DFT results

alpha-Al2O3 (space group R-3c), C on Al's site next to C on O's site, charge 0, spin 1/2, about C1 symmetry, nucleus: Al with 5 O at 1.83 to 1.98 Å and 1 C at 2.23 Å, 2.23 Å from the atom with the most spin | DD-PBE0 on HSE06 geometries (remark: the isotropic part lacks core polarization) | a_iso(²⁷Al) 20.2 MHz | b(²⁷Al) = (A∥ − A_iso)/2 4.82 MHz
wurtzite AlN (space group P63mc), C on N's site next to Ti on Al's site, charge +1, spin 1/2, about C3v symmetry, nucleus: Al with 4 N at 1.89 to 1.90 Å, 4.32 Å from the atom with the most spin, mean of 6 alike | PBEsol on HSE06 geometries (remark: the isotropic part lacks core polarization) | a_iso(²⁷Al) -0.48 MHz | b(²⁷Al) = (A∥ − A_iso)/2 0.68 MHz